Q: What does MACE-MPA-0 (machine-learned potential) give for BaHf3O6 (space group P4/mmm) (remark: without LO-TO splitting)?
A: The ω_max(Γ) is 723 cm⁻¹.

Q: What does DFT (LDA) give for CuS2 (space group Pa-3) (-3% uniaxial strain along [111])?
A: The mean density of states in a window of roughly ±0.4 eV centred on EF is 0.494 states/eV per atom.